DFT results

According to DD-r²SCAN, Sc on Hf's site next to interstitial Cu in monoclinic HfO2 [P21/c] (net spin 0 μB at charge +2 and 1 μB at charge +1) (remark: the host also self-traps holes; such barriers missed their lab check, and real ones can be far lower) has a classical capture barrier from the configuration-coordinate curves (hole capture at charge +1) of 0.00 eV and a Marcus capture barrier (hole capture at charge +1) of 0.00 eV.